With rev-vdW-DF2, we obtain for the surface step CH2C(O)CHCCHC* + O* → CHC(O)CHCCHC* + OH* on the (0001) face of ruthenium (remark: this method missed its lab check) an activation energy relative to the separately adsorbed reactants of 1.93 eV. Calculations on a Zn atom (bonded to 4 O at 1.91 to 2.09 Å) in amorphous indium-zinc oxide (2:1 In:Zn) (no defects, quench #2) with r2SCAN with semicore states (remark: such values missed their lab check; a learned potential made the glass) yield a C_Q (e²qQ/h) of ⁶⁷Zn of 24.7 MHz. Calculations on an In atom (with a share of the trapped electrons; neighbours O at 2.08, 2.24 and 2.26 Å; nearest metal In at 2.93 Å; 1.35 Å from the defect) at an O vacancy (charge 0; the missing O was bonded to 3 In; nearest metals In at 1.3 Å, In at 2.2 Å, In at 3.0 Å, Zn at 3.3 Å and In at 3.3 Å) in amorphous multicomponent oxide with In, Ga and Zn cations in a mole ratio of 5:1:6 with r²SCAN (remark: a learned potential made the glass; includes a lasting rearrangement of the glass) yield an excess s-electron population in the atomic sphere over that of the same atom in the absence of the defect of 0.24. With r2SCAN+rVV10, we obtain for a Cl atom (in Cl4Nb; bonded to Nb, and to Rh of the surface; one of 3 alike) of reacted NbCl5 (split into Cl4Nb (on Rh) and Cl (on Rh)) on uncovered (111) face of rhodium (at a coverage of 1.01/nm²) (remark: other products may be lower) a r(Cl-Nb) of 2.45 Å, an adsorbate–surface Cl–Rh bond length of 2.39 Å and a height above the topmost non-hydrogen atom of the adsorbate-free surface of 2.5 Å. With r²SCAN, we obtain for the C_O-Al_In associate in c-diindium trioxide (charge +2, on the In site with 6 O at 2.13 to 2.23 Å, atom: Al with 3 O at 1.77 to 1.78 Å, 1 C at 1.91 Å and 2 In at 2.85 to 2.87 Å, part of the defect) a ground-state q_Bader(Al) of 2.41 e. Calculations on Ga on Sr's site in cubic SrTiO3 [Pm-3m] with r2SCAN with HSE06 band edges (remark: this method missed its lab check) yield a highest stable charge state of 1 e and a q_min (lowest stable charge state) of -1 e. Calculations on an O atom (bonded to 1 Ga and 3 Zn; 2.84 Å from the defect) at an O vacancy holding two H (charge 0; as two H on metals; the missing O was bonded to 2 Ga and 1 Zn; nearest metals Ga at 1.7 Å, Zn at 1.9 Å, Ga at 2.9 Å, Zn at 3.4 Å and Zn at 3.6 Å) in amorphous gallium-zinc oxide (1:5 Ga:Zn) with LAK on r2SCAN geometries (remark: such values missed their lab check; a learned potential made the glass; includes a lasting rearrangement of the glass) yield a ¹⁷O quadrupole coupling C_Q (eQV_zz/h) of 2.55 MHz. Calculations on the reaction RuCp2 → Ru(C5H5)* + C5H5* (dissociative adsorption) on unpassivated Al(111) surface (surface cell area 1.10 nm²) with transition-state theory on rev-vdW-DF2//r2SCAN+rVV10 (remark: r2SCAN+rVV10 missed its lab check on barriers; a higher saddle may lie on the way) yield a log10[k(100 °C)/s⁻¹], starting from the adsorbed state of -0.9, a log10[k(200 °C)/s⁻¹], starting from the adsorbed state of 2.1, a log10[k(300 °C)/s⁻¹], starting from the adsorbed state of 4.1 and a log10[k(400 °C)/s⁻¹], starting from the adsorbed state of 5.4.